First-principles data

When Ca2Sc2Pb2O(001) surface (I4/mmm, no. 139) is calculated with DFT-r2SCAN, the surface energy is 0.45 J/m².